First-principles data

- O-site C near the a-SiO2/a-InGaZnO4 interface, 2.5 Å from interface 2 on the amorphous InGaZnO4 side: HISS (remark: one site in one model; a metastable level in HSE06; the glass itself may hold the carrier; includes a wider rearrangement of the stack; its depth differs with its charge; the same calculation in HSE06 missed its lab check) transition level above valence band of amorphous InGaZnO4 (+1/0) 3.12 eV, transition level above valence band of amorphous InGaZnO4 (0/-1) 3.15 eV
- N on O's site near the interface of amorphous Al2O3 on amorphous InGaZnO4, 6.5 Å into the amorphous InGaZnO4 from interface 1: TASK (remark: one site in one model; includes a wider rearrangement of the stack; an unsure charge correction; its depth differs with its charge; the same calculation in HSE06 missed its lab check) transition level above valence band of amorphous InGaZnO4 (+5/+3) 1.07 eV, transition level above valence band of amorphous InGaZnO4 (+5/+2) 1.24 eV